First-principles data

the (201)[010] symmetric tilt grain boundary in C11b MoSi2
functional: r2SCAN + Landauer transport
remark: this method missed its lab check on pure metals' clean boundaries; sensitive to the cell, as the crystal has few channels; may not be converged
specific resistance: 11.1 fΩ m²
mean electron reflection probability: 56.7 %
Landauer conductance per area: 0.05090 ×10¹⁵ S/m²

Σ13 (111) twist grain boundary in fcc Cu
functional: LAK + Landauer transport
remark: the same calculation in r2SCAN missed its lab check
specific resistance: 0.117 fΩ m²
mean electron reflection probability: 11.5 %
Landauer conductance per area: 0.9864 ×10¹⁵ S/m²

hcp Ru(0001) / 3 atomic planes of Ta-terminated rock-salt TaN(111) / CsCl-type RuAl(110) junction, listed from the bottom up, matched at 21:16:11 surface cells, strained by up to 2.7%, each crystal's close-packed rows turned from the last one's by 11° then 11°
functional: r2SCAN + Landauer transport
remark: this method missed its lab check on sharp joins of pure metals; an idealized interface; it has moments that may be an artifact
specific resistance: 1.89 fΩ m²
mean electron reflection probability (incident from the lower Ru): 76.6 %
mean electron reflection probability (incident from the upper RuAl): 71.2 %
Landauer conductance per area: 0.3911 ×10¹⁵ S/m²

face-centred cubic Ir(111) contact with a 7-atomic-layer rocksalt-structure TiN(111) interlayer, Ti-terminated, listed from the bottom up, matched at 16:13:16 surface cells, strained by up to 0.5%, each crystal's close-packed rows turned from the last one's by 14° then 14°, the two leads twinned
functional: LAK + Landauer transport
remark: the same calculation in r2SCAN missed its lab check on sharp joins of pure metals; an idealized interface
specific resistance: 1.85 fΩ m²
mean electron reflection probability: 77.4 %
Landauer conductance per area: 0.4182 ×10¹⁵ S/m²

the Σ9 (114)[1-10] symmetric tilt grain boundary in L12 Al3Sc
functional: r2SCAN + Landauer transport
remark: this method missed its lab check on pure metals' clean boundaries; may not be converged
specific resistance: 1.67 fΩ m²
mean electron reflection probability: 49.1 %
Landauer conductance per area: 0.2938 ×10¹⁵ S/m²

Σ9 (771)/(-5-57) [1-10] asymmetric tilt boundary in an fcc aluminum bicrystal
functional: r2SCAN + Landauer transport
remark: this method missed its lab check
specific resistance: 0.444 fΩ m²
mean electron reflection probability (incident from the (771) grain): 37.3 %
mean electron reflection probability (incident from the (-5-57) grain): 38.8 %
Landauer conductance per area: 0.8575 ×10¹⁵ S/m²

fcc Au(111) / bcc Mo(110) junction, listed from the bottom up, matched at 14:15 surface cells, strained by up to 1%, close-packed rows parallel
functional: r2SCAN + Landauer transport
remark: this method missed its lab check; an idealized interface
specific resistance: 1.87 fΩ m²
mean electron reflection probability (incident from the lower Au): 59.3 %
mean electron reflection probability (incident from the upper Mo): 70.2 %
Landauer conductance per area: 0.3458 ×10¹⁵ S/m²

hcp Ru(0001) – FeB-type TiSi(010) heterointerface, listed from the bottom up, matched at 15:3 surface cells, strained by up to 1.6%, each crystal's close-packed rows turned from the last one's by 8°
functional: r2SCAN + Landauer transport
remark: this method missed its lab check on sharp joins of pure metals; an idealized interface; it has moments that may be an artifact
specific resistance: 4.19 fΩ m²
mean electron reflection probability (incident from the lower Ru): 90.7 %
mean electron reflection probability (incident from the upper TiSi): 39.2 %
Landauer conductance per area: 0.1550 ×10¹⁵ S/m²

symmetric tilt grain boundary (114)[1-10] of C11b-type WSi2
functional: r2SCAN + Landauer transport
remark: this method missed its lab check on pure metals' clean boundaries; sensitive to the cell, as the crystal has few channels; may not be converged
specific resistance: 7.04 fΩ m²
mean electron reflection probability: 52.0 %
Landauer conductance per area: 0.07386 ×10¹⁵ S/m²

bcc Mo(110) / 3 atomic planes of O-terminated monoclinic MoO2(010) / bcc Mo(110) junction, listed from the bottom up, matched at 12:3:12 surface cells, strained by up to 2.8%, each crystal's close-packed rows turned from the last one's by 12° then 12°
functional: PBEsol + Landauer transport
remark: the same calculation in r2SCAN missed its lab check on sharp joins of pure metals; an idealized interface; a layer is distorted or partly rebuilt; a lower structure may exist
specific resistance: 1.11 fΩ m²
mean electron reflection probability: 57.5 %
Landauer conductance per area: 0.5169 ×10¹⁵ S/m²

the fcc Cu(111) / FeB-type HfSi(010) junction, listed from the bottom up, matched at 12:2 surface cells, strained by up to 2.3%, each crystal's close-packed rows turned from the last one's by 1°
functional: PBEsol + SOC + Landauer transport
remark: the same calculation in r2SCAN missed its lab check on sharp joins of pure metals; an idealized interface
specific resistance: 5.40 fΩ m²
mean electron reflection probability (incident from the lower Cu): 88.7 %
mean electron reflection probability (incident from the upper HfSi): 45.6 %
Landauer conductance per area: 0.1245 ×10¹⁵ S/m²

Σ13 (320)[001] symmetric tilt grain boundary in rock-salt HfN
functional: r2SCAN + Landauer transport
remark: this method missed its lab check on pure metals' clean boundaries; may not be converged
specific resistance: 1.02 fΩ m²
mean electron reflection probability: 53.9 %
Landauer conductance per area: 0.5266 ×10¹⁵ S/m²

Σ77 (645)[11-2] symmetric tilt grain boundary in CsCl-type NiAl
functional: LAK + Landauer transport
remark: the same calculation in r2SCAN missed its lab check on pure metals' clean boundaries; a lower structure may exist
specific resistance: 0.683 fΩ m²
mean electron reflection probability: 42.2 %
Landauer conductance per area: 0.6188 ×10¹⁵ S/m²

the Σ3 (55-1)/(117)[1-10] asymmetric tilt grain boundary in rock-salt TiC
functional: PBEsol + Landauer transport
remark: the same calculation in r2SCAN missed its lab check on pure metals' clean boundaries
specific resistance: 19.0 fΩ m²
mean electron reflection probability (incident from the (55-1) grain): 85.9 %
mean electron reflection probability (incident from the (117) grain): 85.4 %
Landauer conductance per area: 0.04507 ×10¹⁵ S/m²

C11b MoSi2(110) / 4 atomic planes of bcc Mo(110) / C11b MoSi2(110) junction, listed from the bottom up, matched at 4:10:4 surface cells, strained by up to 0.9%, each crystal's close-packed rows turned from the last one's by 4° then 4°
functional: r2SCAN + Landauer transport
remark: this method missed its lab check on sharp joins of pure metals; an idealized interface; sensitive to the cell, as the crystal has few channels
specific resistance: 20.2 fΩ m²
mean electron reflection probability: 69.5 %
Landauer conductance per area: 0.03443 ×10¹⁵ S/m²

CsCl-type RhAl(110) / CsCl-type IrAl(110) junction, listed from the bottom up, strained by up to 0.3%, close-packed rows parallel
functional: LAK + Landauer transport
remark: the same calculation in r2SCAN missed its lab check on sharp joins of pure metals; an idealized interface
specific resistance: 2.45 fΩ m²
mean electron reflection probability (incident from the lower RhAl): 53.1 %
mean electron reflection probability (incident from the upper IrAl): 36.6 %
Landauer conductance per area: 0.1832 ×10¹⁵ S/m²